Computed values

tetragonal LiO6Sn2Ti (space group I4/m); r²SCAN; E_f: -1.87 eV atom⁻¹
rhombohedral As2BiSn (space group R3m); rVV10; calculated electronic band gap: 0.00 eV
tetragonal AgNi6Rh (space group P4/mmm), with the lattice vectors of RhNi6Cu; PBEsol+DMFT; maximum long-time d-shell magnetic moment in the paramagnetic phase: 0.323 Bohr magnetons; largest instantaneous d-shell magnetic moment: 1.218 Bohr magnetons; quasiparticle mass renormalisation: 1.922
ZrHg2Sb (space group I-4m2); GGA-PBEsol; density of states within about 0.2 eV of the Fermi energy: 0.512 states/eV per atom; mean Fermi velocity ⟨vF⟩: 4.511 10⁵ m/s; VRH shear modulus G: 35.05 GPa; isotropic Young's modulus in the Voigt–Reuss–Hill (VRH) scheme: 93.92 GPa; C11: 131.6 GPa; C12: 94.69 GPa
tetragonal Al8Fe4La (space group I4/mmm), (001) in-plane biaxial strain of -2.25%; r2SCAN+rVV10; magnetization M: 0.53 μB per atom
Sc3InO (space group Pm-3m), +1.5% uniaxial strain along [111]; WC; density of states within about 0.2 eV of the Fermi energy: 0.690 states/eV per atom
monoclinic F3NiO (space group C2/m); DFT-LDA (remark: doubtful: it includes the strain energy of another functional's geometry); E_f: -1.22 eV atom⁻¹
Cu2ZnSiS4 (space group Pmn21), -0.75% uniaxial strain along [001]; MACE-MPA-0 (machine-learned potential); E_strain: 0.394 meV/atom; stress along the uniaxial loading direction (positive for tension): -0.913 GPa